Simulation summary

Formula  System  Functional  Remark  Core-level Ir 4f7/2 binding energy (from the Fermi level, calibrated to one measured line) [eV]  Core-level Ir 4f7/2 binding-energy shift (relative to the substrate's own line) [eV]
Ir(111), with a quarter layer of O in fcc hollows (2×2)  surface Ir atom (bonded to O and 9 Ir, and to C of the adsorbate; 1.0 Å below the adsorbate-free surface's top heavy atom) beside the adsorbed product of the step Pt(MeCp)Me3 → C9H15Pt* + H* (Pt(MeCp)Me3 dissociates at a C-H bond of the ring's methyl), coverage 0.98 per nm²  PBEsol ΔSCF on r2SCAN+rVV10 geometries  its lab check passed, but had no case like this; the product may have lower forms  60.85  0.04